Computed values

Formula & Symmetry & System & Functional & Mode-averaged relative phonon linewidth ⟨Γ/ω⟩ (MLFF + BTE, 300 K) [%] & Coherence (tunnelling) conductivity normalised to total κ$_{L}$ at room temperature (BTE, MLIP force constants) [%] & Relative weight of the four-phonon channel in the scattering of phonons that carry heat, from MLIP-based Boltzmann transport at room temperature [%] & Λ$_{50}$ at room temperature (phonon BTE, MLIP) [nm] \\
\hline
GdB2C & Pbam & temperature: 300 & Boltzmann equation in PET-OMat, on a structure that the potential relaxed and DFT didn't & 0.44 & 0.75 & 4.5 & 200.4 \\